Calculations on UPdAu<sub>4</sub> (F-43m) with BEEF-vdW yield a calculated band gap of 0.00 eV.